A P substitutional on O in YAG garnet was studied in HSE06 hybrid DFT, where its shortest P–O separation, defect charge +7 equals 1.52 Å and its P displacement from the ideal lattice site, charge state +7 equals 1.53 Å.